Simulation summary

[r²SCAN] Mn substituting for Ni at the Σ3 (112)[1-10] symmetric tilt grain boundary in NiAl with the CsCl structure, substitutional at the most compressed Ni site, one solute per 0.80 nm² (remark: not checked against measurements): segregation energy from a substitutional site in bulk NiAl (negative if bound) = 0.04 eV